First-principles data

- [In(H2O)6]³⁺ + NO3⁻ ⇌ [In(NO3)(H2O)5]²⁺ + H2O in water, ligand, in any protonation state: nitrate: DLPNO-CCSD(T)/CBS//B3LYP-D4 plus ωB97M-V/SMD solvation with no outer waters (remark: the same calculation in ωB97M-V/SMD missed its lab check; the method's mean absolute error on like measurements is 9.5 log units) log K for binding at 25 °C 4.4
- aqueous [Hf(H3SiO4)(OH)(H2O)5]²⁺ ion, distorted pentagonal bipyramidal, singlet, ligand bound by 1 O, protonated at O ×3; ligand, in any protonation state: silicate: B3LYP-D4/C-PCM with no outer waters Hf–O bond distance to the ligand 2.015 Å, Hf–OH distance 1.972 Å, minimum Hf–O(H2O) bond distance 2.220 Å, maximum Hf–O distance to coordinated water 2.313 Å
- polar orthorhombic zirconium(IV) oxide, fluorine-for-oxygen substitution, Wyckoff 4a site, coordinated by 3 Zr and 1 O, mean neighbour distance 2.23 Å: HSE06 (remark: a further charge may be stable; this method missed its lab check) highest stable charge state 1 e, lowest thermodynamically stable charge state 0.00 e
- MgIr3Si7 (#167), r2SCAN-relaxed structure: r²SCAN + SOC + Boltzmann transport with a constant mean free path (remark: not checked against measurements) transverse orbital magnetoresistance ratio averaged over three axes for field times mean free path of 100 T nm 1.4 %, transverse orbital magnetoresistance ratio averaged over three axes for field times mean free path of 1000 T nm 28 %, longitudinal orbital MR ratio [ρ(B) − ρ(0)]/ρ(0) at Bℓ = 100 T nm, three-axis mean 0.64 %, longitudinal orbital MR ratio [ρ(B) − ρ(0)]/ρ(0) at Bℓ = 1000 T nm, three-axis mean 12 %
- alpha-quartz silicon(IV) oxide, native oxygen interstitial complexed with a native oxygen interstitial, charge -1, spin 1/2, about C1 symmetry, nucleus: Si with 5 O at 1.63 to 1.97 Å, 2.72 Å from the atom with the most spin: PBEsol on HSE06 geometries (remark: the isotropic part lacks core polarization) isotropic hyperfine constant a(²⁹Si) 6.34 MHz, axial spin-dipolar term b of the ²⁹Si A-tensor (A∥ = a_iso + 2b) -0.82 MHz
- Ru (elemental ruthenium) (#194), Cr on Ru's site at the I1 stacking fault on (0001): PBEsol on r²SCAN geometries (remark: not checked against measurements; this method finds another magnetic state) E_seg at the site nearest the fault plane, negative for binding 0.087 eV
- vacancy-compensated Y-doped HfO2 (monoclinic, P21/c) with 12.5% Y on cation sites and 3.12% vacancies on O sites, in-plane cell vectors of the polar phase's (111) plane scaled by +2% biaxial strain, own orientation of lowest energy, one special quasi-random Hf28Y4O62 cell: LDA (remark: not checked against measurements) short lattice constant of the pseudocubic cell 4.951 Å, intermediate axis length of the pseudocubic unit cell 5.076 Å, largest pseudocubic lattice parameter 5.278 Å
- diamond cubic Si (Fd-3m), interstitial Ta, charge 0, spin 1/2, about C3v symmetry, nucleus: Ta with 10 Si at 2.45 to 2.81 Å, part of the defect and with the most spin: PBEsol on HSE06 geometries (remark: transition-metal guests' couplings missed their lab check; sensitive to the k-mesh; much of the isotropic part may be the PAW potential's error; the PAW potential made test molecules' isotropic parts too large; rough, as it's sensitive to the k-mesh; the orbital term is left out, and may be large; the isotropic part lacks core polarization) isotropic part a_iso of the ¹⁸¹Ta hyperfine tensor -20.3 MHz
- isomerization of the cyclic adsorbate cyclo[CCCH(O)CHCHCH]* to ring-opened CHCHCHCCCHO* on Ir(211): rev-vdW-DF2 (remark: not checked against measurements) surface reaction energy ΔE, each adsorbate in its own cell -0.31 eV
- gas-phase silylation Pt(CH3)2(cod) + SiH4 → Pt(SiH3)(CH3)(cod) + CH4, cod: 1,5-cyclooctadiene: transition-state theory with Eckart tunneling on PW6B95-D3(BJ)//ωB97X-D3(BJ) (remark: not checked against measurements) log₁₀[k_∞(100 °C)/(cm³ molec⁻¹ s⁻¹)] -25.2, log₁₀[k_∞(200 °C)/(cm³ molec⁻¹ s⁻¹)] -22.8, log₁₀[k_∞(300 °C)/(cm³ molec⁻¹ s⁻¹)] -21.2, log₁₀[k_∞(400 °C)/(cm³ molec⁻¹ s⁻¹)] -20.1
- Ta4N3 (#139), dissolved Ni, ordered compound, chemical-potential bounds set by the pure elements or by vacancy formation energy reaching zero, other compounds ignored: optB86b-vdW on r²SCAN geometries (remark: not checked against measurements; this route is in doubt) activation energy for interstitial diffusion at equilibrium under Ta-rich conditions, referenced to the most stable site 5.06 eV, activation energy for interstitial diffusion at equilibrium under N-rich conditions, referenced to the most stable site 5.85 eV
- the gas-phase ion-pair formation e⁻ + Ir(dmae)2 → Ir(dmae)⁻ + dmae⁺ (rearranged) + e⁻, dmae: 2-dimethylaminoethoxo: ωB97M-V//ωB97X-D3(BJ) (remark: not checked against measurements; a ground state's spin is unsure) 0 K thermochemical threshold energy 10.08 eV